{"compound": "amorphous SiO₂ with 4.1×10¹⁴ OH/cm²", "system": "reaction O-H* + Ru(tmm)(CO)3 → O-Ru(CO)3(tmm·H)* (Ru(tmm)(CO)3 = tricarbonyl(trimethylenemethane)ruthenium) at a full inhibitor layer of CF3COOH (bound by CF3COOH + OH* → C2O2F3* + H2O; 3.4 per nm²), 1.45 nm² surface unit cell", "method": "HSE06-D3(BJ)//r²SCAN+rVV10", "remark": "not checked against measurements; a higher saddle may lie on the way; from a constrained structure, not a true saddle; one patch of a glass that a learned potential made; the slab has a lower form", "ETS relative to the separated reactants [eV]": 1.64, "surface reaction barrier starting from the adsorbed state [eV]": 2.16, "shift of the transition-state energy by the inhibitor, inhibited less uninhibited surface, each at its best site [eV]": 1.52}
{"compound": "a-Al₂O₃ with OH coverage of 7.2 nm⁻²", "system": "surface O atom (bonded to H and Al; level with the surface's top heavy atom; one of 2 alike)", "method": "PBEsol ΔSCF on r²SCAN+rVV10 geometries", "remark": "one small patch, and a learned potential made the glass; the surface is metastable, as it has a lower form", "oxygen 1s ionisation energy referred to the vacuum level and calibrated against one measured line [eV]": 536.30, "oxygen 1s core-electron binding energy shift (ΔCEBE) from the same level in the substrate [eV]": 0.26}
{"compound": "C-doped polar orthorhombic HfO₂ (Pca2₁) with C on 6.25% of cation sites", "system": "fully relaxed, single Hf₃₀C₂O₆₄ SQS", "method": "GGA-PBEsol", "remark": "not checked against measurements", "unit-cell dimension a [angstrom]": 5.223, "unit-cell dimension along the b axis [angstrom]": 5.030, "c [angstrom]": 5.044}
{"compound": "non-crystalline HfO₂ with 6.7 F atoms per square nanometre", "system": "reaction Hf* + 4 F* + 4 HCOOH(g) → Hf vacancy + Hf(HCOO)4(g) + 4 HF(g) at a top Hf atom (originally bonded to 5 F and 1 O), surface unit cell of 1.19 nm²", "method": "r²SCAN+rVV10", "remark": "this method missed its lab check on which materials etch; one patch of a glass that a learned potential made; the surface is metastable, as it has a lower form", "overall ΔE per removed atom [eV]": 4.90}
{"compound": "Ru(CH3NC(CH2)NCH3)(Me-amd)(CO)2 adsorbed on Ru(10-11)", "system": "Me-amd: N,N'-dimethylacetamidinate", "method": "rev-vdW-DF2", "remark": "this method missed its lab check", "formation energy E_f with respect to solid ruthenium and gaseous CH₄, NH₃, H₂O and H₂ [eV]": 7.91}
{"compound": "clean NiAl(110)", "system": "Cl atom (bonded to Al and 2 Ni of the surface) of reacted SOCl2 (split into OS (on Al and Ni) and 2 × Cl (on Al and Ni)), surface coverage 1.08 nm⁻²", "method": "r²SCAN on r²SCAN+rVV10 geometries", "remark": "other products may be lower", "ground-state partial charge on Cl from Bader analysis [e]": -0.70, "Bader atomic charge q(Cl) in the core-hole final state, hole charge counted [e]": -0.13, "adsorbate Bader electron gain in the core-hole state (overstates charge transfer)": 0.47}
{"compound": "MnP-type NiSi(010) / 4 atomic planes of rock-salt TiN(001) / MnP-type NiSi(010) junction", "system": "stacking sequence from the bottom, 5:16:5 surface-cell match, coherency strain at most 3%, relative azimuthal rotation of close-packed rows between neighbours 3° then 3°", "method": "r²SCAN", "remark": "an idealized interface; a lower structure may exist", "vertical distance between the facing atomic planes of TiN and the NiSi above it [angstrom]": 2.34, "shortest N-Si distance across the top TiN/NiSi interface [angstrom]": 1.78, "shortest N-Ni distance across the top TiN/NiSi interface [angstrom]": 1.91, "shortest Ti-Si distance across the top TiN/NiSi interface [angstrom]": 2.57, "shortest Ti-Ni distance across the top TiN/NiSi interface [angstrom]": 2.64}
{"compound": "zinc and hafnium co-doped GaN, hexagonal BN-like polymorph with planarity enforced, 8.33% and 8.33% of cation sites respectively", "system": "fully relaxed, single Ga₄₀Zn₄Hf₄N₄₈ SQS", "method": "HSE06 on r²SCAN+rVV10 geometries", "remark": "this method missed its lab check", "calculated band gap (counting any defect levels) [eV]": 2.5}
{"compound": "gaseous OsO2F2", "system": "name: difluorodioxoosmium", "method": "ωB97M-V//ωB97X-D3(BJ)", "remark": "not checked against measurements", "IE_v [eV]": 11.06, "adiabatic ionization energy [eV]": 10.61, "electron affinity (vertical) [eV]": 2.31, "adiabatic electron affinity (AEA) [eV]": 3.03, "anion VDE [eV]": 4.11}
{"compound": "rutile-structured TiO₂ with Al-for-Ti and F-for-O substitutions (1 and 1, respectively, per 8-f.u. supercell)", "system": "lowest-energy config. found, (110) film, ε_biaxial = 0%, SG Cm, ideal rutile axes a ≤ b", "method": "r²SCAN+rVV10", "remark": "not checked against measurements", "length of lattice vector a [angstrom]": 4.571, "length of lattice vector b [angstrom]": 4.571, "lattice constant c [angstrom]": 2.943, "formula unit volume Vfu [Å3]": 30.74, "max(abs(α − 90°), abs(β − 90°), abs(γ − 90°)) [degrees]": 0.9}
{"compound": "an antiparallel bilayer of SnSe2 in AbC AcB stacking", "system": "sites lettered from the bottom, anions in capitals", "method": "HSE06-D3(BJ) on r²SCAN+rVV10 geometries", "remark": "not checked against measurements", "electrostatic potential difference (vacuum above minus vacuum below) [mV]": 14.5}
{"compound": "the gas-phase dissociative electron attachment e⁻ + Ti(MeCp)Cl3 → Ti(MeCp)Cl2 + Cl⁻", "method": "PBE0-D3(BJ)//ωB97X-D3(BJ)", "remark": "not checked against measurements", "thermodynamic threshold (T = 0 K) [eV]": 0.07}